Calculated properties

* trigonal Ba2TaIrSe6 (space group P-3m1): DFT (PBEsol) ΔHf -1.16 eV/atom
* rhombohedral WMoReC3 (space group R3): DFT (PBE) ΔHf -0.07 eV/atom
* hexagonal TaAl2B6 (space group P6/mmm), no spin: DFT (PBE) ΔHf -0.25 eV/atom
* hexagonal Na2MnSn (space group P6/mmm): DFT (r2SCAN) ΔHf 0.13 eV/atom
* trigonal NaTlMnO4 (space group P-3m1): DFT (r2SCAN) ΔHf -1.47 eV/atom
* triclinic Cu5Ti2I13 (space group P1): r2SCAN+rVV10 ΔHf -0.49 eV/atom
* tetragonal BaCu2P4 (space group I4/mmm): r2SCAN+rVV10 ΔHf -0.55 eV/atom
* Nb3Fe3C (space group Fd-3m): DFT (r2SCAN) ΔHf -0.26 eV/atom
* tetragonal Sr2ZnMoO6: DFT (r2SCAN) ΔHf -2.59 eV/atom
* tetragonal LaRuGe (space group P4/nmm): DFT (r2SCAN) ΔHf -0.74 eV/atom
* monoclinic RbCoO2 (space group P21/c): r2SCAN+U ΔHf -1.39 eV/atom
* CaBiMn2O6 (space group P21/m): DFT (r2SCAN) ΔHf -2.16 eV/atom